First-principles data

compound	symmetry	case	experimental value	functional	remark	result
GaAl3As4	P-4m2	-	-	LDA	-	hole eff. mass (directional harmonic avg.) 0.198 m₀
Pb2Ni3S2	R-3m	-	-	PBEsol	-	lowest zone-center optical phonon frequency (negative if imaginary) 57.34 cm⁻¹
Hf3SiN4	Pm-3m	-	-	HSE06	-	calculated bandgap energy 0.0 eV
rock salt caesium fluoride	-	-	shear modulus = 9.61 GPa (NaCl structure, polycrystal, 298 K, Voigt-Reuss-Hill average of single-crystal constants, from single-crystal elastic constants), Young's modulus = 25.41 GPa (NaCl structure, polycrystal, 298 K, Voigt-Reuss-Hill average of single-crystal constants, from single-crystal elastic constants), C11 = 44.06 GPa (NaCl structure, single crystal, 298 K, adiabatic, ultrasonic), C12 = 13.8 GPa (NaCl structure, single crystal, 298 K, adiabatic, ultrasonic), C44 = 7.03 GPa (NaCl structure)	PBE	-	Hill shear modulus 9.53 GPa; Hill Young's modulus EH 24.83 GPa; elastic modulus C11 37.54 GPa; elastic modulus C12 12.63 GPa; elastic modulus C44 7.96 GPa
NaN3 (sodium azide)	R-3m	+2% uniaxial deformation along [11-20]	-	r2SCAN	doubtful: the cells may differ in a second way, such as a distortion that only some of them made, so their differences needn't come from the stated change	hole eff. mass (directional harmonic avg.) 2.259 m₀; strain energy -1.733 meV/atom; uniaxial stress (+ tensile, − compressive) 0.153 GPa
TiSiC2	P3m1	-	-	PET-OMAD-S (machine-learned potential)	-	average volume per atom 12 Å³/atom
magnesite (MgCO3)	R-3c	-	-	PBEsol	-	hole eff. mass (directional harmonic avg.) 3.156 m₀
zinc blende ZnTe	-	+1% uniaxial deformation along [111]	unstrained ZnTe (cubic, F-43m): electron mass = 0.122 m_e	PBE	-	electron effective mass m* 0.09 m₀